Crystal & Symmetry & Method & Result \\
\hline
MgHgZn₂S₄ & I4̄2m, no. 121 & GW (G₀W₀@HSE06) & calculated band gap 3.3 eV \\
Th₄CS₃ & Cmmm, no. 65 & the RPA on the volume (on r²SCAN's orbitals) & RPA equilibrium volume 22.14 Å3/atom \\